Task: estimate the r²SCAN result for the (011) surface of orthorhombic ZnMgCa [Amm2, #38].
Answer: surface energy 0.7 J/m2